Calculated properties

We ran r2SCAN meta-GGA on ordered Mg₀.₅Zn₀.₂₅Cd₀.₂₅Te (Pm, no. 6) and found that its average distance from Cd to its 4 nearest neighbors is 2.828 angstrom and its average distance from Zn to its 4 nearest neighbors is 2.685 angstrom.
When BaGeHIn (P3m1, no. 156) is calculated with r2SCAN meta-GGA (remark: without LO-TO splitting), the highest-frequency Γ mode without LO–TO splitting is 1029 1/cm.
We ran PBEsol+D4 on Ga2NP (P-4m2) (remark: doubtful) and found that its static dielectric constant is 13.8.
When B₃Pd (P6̄m2, no. 187) is calculated with r2SCAN meta-GGA, the (ρλ)_ab is 11.85 10⁻¹⁶ Ω m² and the bulk resistivity × MFP, c direction is 5.914 10⁻¹⁶ Ω m².
We ran PET-MAD-S 1.6 (machine-learned potential) on AgGa₂Zn₅ (I4/mmm, no. 139) and found that its lowest optical phonon frequency at Γ (imaginary shown as negative) is 73.12 1/cm.
When Al₂Co₃Ge₂ (Immm, no. 71) (-1% biaxial strain parallel to (100)) is calculated with CHGNet 0.3.0 (machine-learned potential), the volume is 12.9 Å³ per atom.
When BrClV (P3m1, no. 156) is calculated with r2SCAN+rVV10 (remark: not the ground state), the magnetic moment per atom is 1.00 Bohr magnetons per atom.
We ran DFT (PBEsol) on AgCuMgSnTe4 (I-4) (+2% uniaxial strain along [001]) and found that its strain energy E_s is 1.038 meV atom⁻¹ and its σ_uniaxial (tensile > 0) is 0.549 GPa.